Simulation summary

[B3LYP-D4/C-PCM with 12 explicit outer waters] aqueous [Hg(C3H3O4)(OH)(H2O)2], seesaw, singlet, ligand bound by 1 carboxyl O, protonated at carboxyl O; ligand, in any protonation state: malonate: ⟨r(Hg–O_carboxyl)⟩ = 2.072 Å, ⟨r(Hg–O_OH)⟩ = 2.033 Å, average Hg–OH₂ bond length = 2.724 Å, H-bond count with outer waters (solute as donor) = 5, number of H-bonds accepted by the solute from the outer waters = 5
[B3LYP-D4/C-PCM with 12 explicit outer waters] [Hg(C2H3O2)(H2O)3]+ (solvent: water), tetrahedral, singlet, ligand bound by 1 carboxyl O; ligand, in any protonation state: acetate (remark: a structure keeps a stray imaginary mode): ⟨r(Hg–O_carboxyl)⟩ = 2.171 Å, average Hg–OH₂ bond length = 2.334 Å, H-bond count with outer waters (solute as donor) = 6, number of H-bonds accepted by the solute from the outer waters = 4